Computed values

We ran SCAN on the ordered Na0.5Li0.5SbSe2(010) surface [Cm, no. 8] (11.5 Å thick film) and found that its calculated band gap is 0.48 eV.